{"formula": "AgCu5(010) slab", "sg": "Cmmm, no. 65", "case": "d_slab = 10.9 Å", "xc": "HISS", "remark": "doubtful: it includes the strain energy of another functional's geometry", "surface energy [J/m2]": 1.41}
{"formula": "Lu3Sc3In2O", "sg": "Fmm2", "xc": "TM", "density of states within about 0.4 eV of the Fermi level [states/eV per atom]": 0.957}
{"formula": "Sr6SiGeO2", "sg": "Pmn2_1, no. 31", "xc": "PBEsol", "energy of mixing from Sr3SiO and Sr3GeO in the Pnma structure [meV/atom]": 0.025}
{"formula": "La4YGa5(110) slab", "sg": "P4/mmm, no. 123", "case": "d_slab = 10.3 Å", "xc": "TASK", "work function [eV]": 2.26}
{"formula": "Heusler Co2MnGa", "sg": "Fm-3m, no. 225", "xc": "WC", "density of states within about 0.4 eV of the Fermi level [states/eV per atom]": 0.681, "spin polarisation near the Fermi level [%]": 61.93, "largest spin moment on one atom [μB]": 2.590, "lab value": "ordered moment 3 μB (L21, for Mn)"}
{"formula": "CuCd2GaS4", "sg": "Cm, no. 8", "case": "neutral Cu vacancy, relative to the pure elements, supercell of 32 atoms", "xc": "HSE06", "remark": "doubtful: it includes the strain energy of another functional's geometry", "defect formation energy [eV]": 1.78}
{"formula": "Cs4K3RbHg4Te4", "sg": "P222, no. 16", "xc": "PBEsol", "volume [Å³/atom]": 39.1}
{"formula": "Mg3GaSn4", "sg": "Pmmm, no. 47", "case": "substitutional Zn on the Ga site, substituted fraction x = 1/4", "xc": "r2SCAN", "remark": "doubtful: the k-mesh, or the interpolation on it, may be too coarse", "lattice constant a [Å]": 4.297, "lattice constant b [Å]": 4.401, "lattice constant c [Å]": 9.812, "mean distance from the doped site to its 12 nearest neighbours [Å]": 3.172}
{"formula": "LaOH", "sg": "R-3m", "case": "(11-20) surface, 6.0 Å film", "xc": "PBEsol", "surface energy [J/m2]": 0.90}
{"formula": "K2S3 (potassium trisulfide)", "sg": "Cmc2_1, no. 36", "case": "(100) facet, d_slab = 7.2 Å", "xc": "HSE06", "surface energy [J/m2]": 0.22}
{"formula": "Zn2SnSe2S2", "sg": "P2, no. 3", "xc": "SOGGA11", "theoretical band gap [eV]": 1.33}
{"formula": "Ti4CP2N", "sg": "P-3m1", "xc": "PET-OMAD-S (machine-learned potential)", "volume [Å³/atom]": 12.0}
{"formula": "MgCdHg2Te4", "sg": "R3m, no. 160", "case": "substitutional Al on the Cd site, substituted fraction x = 1/4", "xc": "MS1", "remark": "doubtful: it includes the strain energy of another functional's geometry", "substitution energy [eV]": 0.51}
{"formula": "HfRuNiSi2", "sg": "I-4m2, no. 119", "case": "neutral Hf antisite on the Ru site, supercell of 25 atoms", "xc": "r2SCAN", "mean outward shift of the defect site's first shell of neighbours [Å]": 0.189, "largest shift of a host atom [Å]": 0.201}
{"formula": "Sc2TaNbO8", "sg": "P2, no. 3", "xc": "PBEsol", "theoretical band gap [eV]": 3.69}
{"formula": "Zr2TiO6", "sg": "P42/mnm", "case": "(100) surface, 9.5 Å film", "xc": "HISS+SOC", "theoretical band gap [eV]": 5.49}
{"formula": "CrB-type YGe(100) slab", "sg": "Cmcm, no. 63", "case": "d_slab = 6.4 Å", "xc": "PBEsol+D3(BJ)", "density of states within about 0.2 eV of the Fermi level [states/eV per atom]": 1.057}
{"formula": "Ti2RhNiSb2", "sg": "R3m, no. 160", "xc": "PBEsol", "density of states within about 0.4 eV of the Fermi level [states/eV per atom]": 0.932}
{"formula": "WTiMo2S8", "sg": "Pmm2, no. 25", "case": "substitutional Re on the Mo site (site 2 of 2), substituted fraction x = 1/4", "xc": "r2SCAN+D3(BJ)", "substitution energy [eV]": 0.27}
{"formula": "Fe5GaAl4(101) slab", "sg": "P4/mmm, no. 123", "case": "d_slab = 8.4 Å", "xc": "MACE-MPA-0 (machine-learned potential)", "surface energy [J/m2]": 1.94}
{"formula": "IrPtSi", "sg": "F-43m, no. 216", "xc": "SCAN+rVV10", "density of states within about 0.4 eV of the Fermi level [states/eV per atom]": 0.249}
{"formula": "Ti3FeIr2(110) slab", "sg": "P4/mmm, no. 123", "case": "d_slab = 6.2 Å", "xc": "r2SCAN+rVV10", "net moment [μB/atom]": 0.31}
{"formula": "LaNiBi(110) slab", "sg": "F-43m, no. 216", "case": "d_slab = 11.7 Å", "xc": "r2SCAN+rVV10", "electron affinity [eV]": 3.31}
{"formula": "Hf10MoGe5", "sg": "Pm, no. 6", "case": "mid pair", "xc": "OFR2", "density of states within about 0.4 eV of the Fermi level [states/eV per atom]": 0.659}